- GaTi3 [Pm-3n, #223]: DFT (LDA) N(E) within ~0.4 eV of EF 1.326 states/eV per atom
- V6Al2C [Immm], neutral V vacancy (14-fold site), 36-atom cell: HISS N(E) within ~0.4 eV of EF 0.379 states/eV per atom
- ordered Ge0.5Si5.5C [R3m, #160]: DFT-HSE06 N(E) within ~0.4 eV of EF 0.034 states/eV per atom
- PtCu4Ca2Ge3 [P-4m2, #115], neutral Pt-on-Ge antisite defect (4-fold site), calculated in a cell of 30 atoms: DFT-HSE06 N(E) within ~0.4 eV of EF 0.321 states/eV per atom
- GaIr2 [P2/m, #10], neutral interstitial H, calculated in a cell of 24 atoms: DFT-PBEsol N(E) within ~0.4 eV of EF 0.511 states/eV per atom
- RhZrMg2 [F-43m, #216]: DFT-PBEsol N(E) within ~0.4 eV of EF 0.867 states/eV per atom
- L12 Al3Ti, Sn at the Ti position, 1 out of 8: rev-vdW-DF2 N(E) within ~0.4 eV of EF 0.563 states/eV per atom
- Al12V [Im-3, #204]: LAK N(E) within ~0.4 eV of EF 0.476 states/eV per atom
- In6Pd6Ca [C2/m, #12], neutral Ca-on-In antisite defect (6-fold site), calculated in a cell of 26 atoms: DFT-HSE06 N(E) within ~0.4 eV of EF 0.383 states/eV per atom
- NbZr2Hf2S10 [P-3m1, #164]: DFT (LDA) N(E) within ~0.4 eV of EF 0.198 states/eV per atom
- SiC [Imm2]: DFT (LDA) N(E) within ~0.4 eV of EF 0.207 states/eV per atom
- CaMgIn [P4/nmm]: DFT-r2SCAN N(E) within ~0.4 eV of EF 0.471 states/eV per atom
- MoZr2HfC4 [R3m, #160], Ta at the Mo position, 1 out of 4: DFT-r2SCAN N(E) within ~0.4 eV of EF 0.229 states/eV per atom
- AuPd2Si4 [R-3m, #166]: vdW-DF3-opt2 N(E) within ~0.4 eV of EF 0.310 states/eV per atom
- Pd2Si [P31m, #157], As at the Pd position (4-fold site), 1 out of 18: rev-vdW-DF2 N(E) within ~0.4 eV of EF 0.233 states/eV per atom
- L10 IrNb, Ca at the Nb position, 1 out of 16: r2SCAN+SOC N(E) within ~0.4 eV of EF 0.826 states/eV per atom